| Crystal | Symmetry | Method | Magnetic moment [μ_B/atom] |
|---|---|---|---|
| CsUAgSe3 | Cmcm | DFT (r2SCAN) | 0.33 |